DFT results

- bare Ge(100), with buckled dimers (p(2×2)), C atom (bonded to 2 H and 2 C; one of 2 alike) of intact adsorbed BuSH, coverage 0.78 per nm²: r2SCAN ΔSCF on r2SCAN+rVV10 geometries (remark: not checked against measurements) core-level C 1s binding-energy shift (relative to C bonded to 2 H and 2 C in gaseous BuSH, the lower in binding energy of 2 such) -0.68 eV, initial-state part of the C 1s shift (relative to C bonded to 2 H and 2 C in gaseous BuSH, the lower in binding energy of 2 such) 0.79 eV, final-state (screening) part of the C 1s shift (relative to C bonded to 2 H and 2 C in gaseous BuSH, the lower in binding energy of 2 such) -1.47 eV
- surface-hydroxylated m-HfO₂(-111) (2.3 OH_t and 2.3 OH_br per nm²), C atom (bonded to 2 H and 2 F) of intact adsorbed CH2F2, areal coverage of 0.76 per square nanometer: r2SCAN ΔSCF on r2SCAN+rVV10 geometries (remark: not checked against measurements; less sure, as electrons probably drifted into a level that the hole pulls down) C 1s BE shift relative to gas-phase CH₂F₂ (C bonded to 2 H and 2 F) -1.16 eV, final-state contribution to the C 1s core-level shift relative to C bonded to 2 H and 2 F in gas-phase CH₂F₂ -1.52 eV
- bare m-ZrO₂(-111) surface, C atom (bonded to 2 F and 2 C; one of 4 alike) of intact adsorbed octafluorocyclobutane, areal coverage of 0.75 per square nanometer: r2SCAN ΔSCF on r2SCAN+rVV10 geometries (remark: not checked against measurements) core-level C 1s binding-energy shift (relative to C bonded to 2 F and 2 C in gaseous C4F8) -0.40 eV, initial-state part of the C 1s shift (relative to C bonded to 2 F and 2 C in gaseous C4F8) 0.53 eV, final-state (screening) part of the C 1s shift (relative to C bonded to 2 F and 2 C in gaseous C4F8) -0.93 eV
- α-cristobalite SiO2(101) with 4.9 single silanols per nm², C atom (in a molecule with no bond to the surface; bonded to 3 H and C; one of 2 alike) of intact adsorbed Hf(MeCp)2Me(OMe), coverage 0.61 per nm²: PBEsol ΔSCF on r2SCAN+rVV10 geometries (remark: not checked against measurements) core-level C 1s binding-energy shift (relative to C bonded to 3 H and C in gaseous Hf(MeCp)2Me(OMe)) -0.33 eV
- bare β-Si3N4(0001), C atom (bonded to 3 H and N; one of 8 alike) of intact adsorbed Zr(NMe2)4, coverage 0.67 per nm²: HSE06 ΔSCF on r2SCAN+rVV10 geometries (remark: not checked against measurements; the surface is metastable, as it has a lower form; partly dissociated, with a bond stretched by over 18%) C 1s core-level shift (CLS) vs. gas-phase Zr(NMe2)4 C bonded to 3 H and N, mean of 8 alike atoms 0.36 eV
- clean (111) surface of rhodium, C atom (in C6H14NSi; bonded to 3 H and C; one of 4 alike) of reacted SiH3(NiPr2) (split into C6H14NSi (on Rh) and 3 × H (on Rh)), areal coverage of 1.01 per square nanometer: RPBE ΔSCF on r2SCAN+rVV10 geometries (remark: not checked against measurements; other products may be lower; the hole is probably overscreened in this small cell; a charge-transfer final state, so the main line may lie higher) E_B(C 1s) + Φ(adsorbate-free surface) − E_B(C 1s, C bonded to 3 H and C in SiH₃(NiPr₂) gas) -0.62 eV
- clean (110) surface of molybdenum, C atom (bonded to 3 H and C; one of 6 alike) of intact adsorbed 2,2,6,6-tetramethyl-3,5-heptanedione (enol), areal coverage of 0.65 per square nanometer: PBEsol ΔSCF on r2SCAN+rVV10 geometries (remark: not checked against measurements) core-level C 1s binding-energy shift (relative to C bonded to 3 H and C in gaseous Hthd, a mean over 6 such atoms, after adding the adsorbate-free surface's work function) -0.81 eV
- hydroxylated anatase TiO₂(001) surface (4.7 terminal OH/nm²), C atom (in C6H16N2Ti; bonded to 3 H and N; 2.2 Å above the adsorbate-free surface's top heavy atom) of the adsorbed product of the step O-H* + O-Ti(NEtMe)3* → (O)2Ti(NEtMe)2* + HNEtMe (earlier: Ti(NEtMe)4 binds at O-H and loses NEtMe as HNEtMe), areal coverage of 0.78 per square nanometer: PBEsol ΔSCF on r2SCAN+rVV10 geometries (remark: not checked against measurements; the real surface's full reconstruction is left out; the product may have lower forms) core-level C 1s binding-energy shift (relative to C bonded to 3 H and N in gaseous Ti(NEtMe)4, a mean over 4 such atoms) -0.20 eV
- bare silicon (111) in the adatom and rest-atom (2×2) reconstruction, C atom (in C2H6Ga; bonded to 3 H and Ga; one of 2 alike) of reacted GaMe3 (split into C2H6Ga (on Si) and CH3 (on Si)), areal coverage of 0.65 per square nanometer: HSE06 ΔSCF on r2SCAN+rVV10 geometries (remark: not checked against measurements; the real surface's full reconstruction is left out; other products may be lower) C 1s core-electron binding energy shift (ΔCEBE) from C attached to 3 H and one Ga in gaseous Me3Ga -0.91 eV
- pristine AlN(10-10), C atom (bonded to 2 H and C, and to Al of the surface) of intact adsorbed AlEt3, areal coverage of 1.08 per square nanometer: HSE06 ΔSCF on r2SCAN+rVV10 geometries (remark: not checked against measurements; partly dissociated, with a bond stretched by over 18%; at best metastable, as a reacted form is lower) ΔE_B(C 1s) with C bonded to 2 H, C and Al in gas-phase AlEt3 as zero -0.16 eV
- hydroxylated β-Ga₂O₃(010) at a terminal OH coverage of 5.8 nm⁻² and a bridging OH coverage of 5.8 nm⁻², C atom (in C2F3O2; bonded to 3 F and C) of the adsorbed product of the step OH* + CF3COOH → O2CCF3* + H2O, areal coverage of 0.73 per square nanometer: HSE06 ΔSCF on r2SCAN+rVV10 geometries (remark: not checked against measurements; the product may have lower forms) chemical shift ΔE_b of the carbon 1s binding energy relative to carbon bonded to 3 fluorine atoms and to carbon in CF₃COOH vapour -1.38 eV
- hydroxylated α-Al2O3(0001), with 15.3 bridging OH per nm², C atom (in C10H24N3W; bonded to 3 H and N; one of 2 alike) of the adsorbed product of the step O-H* + W(NtBu)2(NMe2)2 → O-W(NtBu)2(NMe2)* + HNMe2, coverage 0.73 per nm²: r2SCAN ΔSCF on r2SCAN+rVV10 geometries (remark: not checked against measurements; the product may have lower forms) ΔBE C 1s (ref. C bonded to 3 H and N in gaseous W(NtBu)2(NMe2)2) -1.40 eV, initial-state part of the C 1s shift (relative to C bonded to 3 H and N in gaseous W(NtBu)2(NMe2)2) -0.61 eV, final-state (screening) part of the C 1s shift (relative to C bonded to 3 H and N in gaseous W(NtBu)2(NMe2)2) -0.79 eV